First-principles data

- anti-ThCr2Si2-type Gd2BiO2: HSE06 computed band gap 0.00 eV
- (110)-oriented L21 NbCo2Al surface, 6.3 Å film: HSE12s magnetic moment 0.61 μB per atom
- γ-titanium monoaluminide (P4/mmm), substitutional Fe impurity at the Al site (FeAl), 6.25% Fe: PBEsol density of states within about 0.4 eV of the Fermi level 0.873 states/eV per atom
- TeSe2 (C2/m), 2D sheet, 4 layers: rVV10 cleavage energy 0.52 J/m²
- (010)-oriented Hf2TiMoN2 surface (Amm2), 14.9 Å film: HSE06 work function 3.69 eV
- PtNi2Si3 (R3m): HSE06 density of states within about 0.4 eV of the Fermi level 0.330 states/eV per atom
- La2Ni4GeSb3 (P-4m2), Si substituting for Sb (4-fold site), 1 in 12: r2SCAN lattice constant a 4.376 Å, lattice constant c 9.987 Å, mean distance from the doped site to its 4 nearest neighbours 2.329 Å, change in volume per atom -1.454 %
- (100)-oriented CaIrSn3 surface (I4mm), 4.7 Å film: MVS work function 4.17 eV
- GaBNP (C2/m): rVV10 formation energy -0.30 eV per atom
- (10-10)-oriented AgSnCl3 surface (R-3), 4.1 Å film: HSE06 computed band gap 4.21 eV
- (101)-oriented Zr5Ag surface (P4/mmm), 6.1 Å film: HSE06 (remark: doubtful: it includes the strain energy of another functional's geometry) surface energy 1.77 J/m²
- Zn2In2S5 (R3m), sheet, 2 layers: rVV10 computed band gap 0.00 eV; vs expt.: bulk Zn2In2S5 (IIIa, R3m): band gap 2.7 eV (300 K, direct, E perpendicular to c, absorption)
- InAlAsSb (Pmn2_1): PET-MAD-S 1.6 (machine-learned potential) volume 28.8 Å³ per atom
- (110)-oriented GdRhSi surface (Pnma), 3.7 Å film: PBEsol computed band gap 0.00 eV
- Fe11Co2Pt2Ni (Pmm2), substitutional Ga impurity at the Fe site (GaFe) (site 5 of 7), 1 in 22: r2SCAN substitution energy -0.43 eV
- (001)-oriented YAgSi surface (Pnma), 11.9 Å film: PBEsol work function 3.07 eV
- Ta2MoWS8 (Pmm2): HSE06+D3(BJ) density of states within about 0.4 eV of the Fermi level 0.299 states/eV per atom, shear modulus (Hill average) 47.09 GPa, Young's modulus (Hill average) 116.1 GPa, highest zone-centre vibration of the computed cell 445.1 cm⁻¹, energy of mixing from TaMoS4 and TaWS4 in the Pmma structure -0.039 meV/atom, Poisson's ratio (Hill average) 0.232
- AgGa6Sn (P4/mmm): r2SCAN density of states within about 0.4 eV of the Fermi level 0.346 states/eV per atom
- FePt2Ni, (100) thin film, about 9 Å thick: PBEsol+DMFT largest lasting moment of a d shell in the paramagnet 2.905 μB, largest instantaneous moment of a d shell 3.026 μB
- Hf2TiV2Se10 (P-3m1), neutral Li interstitial (Li_i), 45-atom cell, from the pure elements: MACE-MPA-0 (machine-learned potential) (remark: doubtful: it includes the strain energy of another functional's geometry) formation energy -1.77 eV
- Ca2Pt4Zn3Sn (P-4m2), neutral vacancy on the Zn sublattice (VZn) (8-fold site), 30-atom cell, from the pure elements: HSE06 (remark: doubtful: it includes the strain energy of another functional's geometry) formation energy 1.28 eV
- Sc3ZrO (Cm), neutral vacancy on the Zr sublattice (VZr) (13-fold site), 30-atom cell, from the pure elements: PBEsol formation energy 2.08 eV
- (001)-oriented HgCd2 surface (I4/mmm), 17.3 Å film: HSE06 computed band gap 0.00 eV
- orthorhombic perovskite lanthanum vanadium trioxide: CAM-B3LYP (remark: not the ground state; doubtful) computed widest gap near the Fermi level 5.982 eV, computed gap between filled and empty levels 5.982 eV; vs expt.: optical gap 1.0 eV (perovskite, approximate value)